compound; space group; case; theory; maximum S²σ/τ at 300 K [×10¹⁰ W/(m K² s)]; maximum S²σ/τ at 600 K [×10¹⁰ W/(m K² s)]; maximum S²σ/τ at 900 K [×10¹⁰ W/(m K² s)]
BaCdPF; No. 129; n-type carriers; r2SCAN + spin-orbit coupling; 3.5; 9.3; 15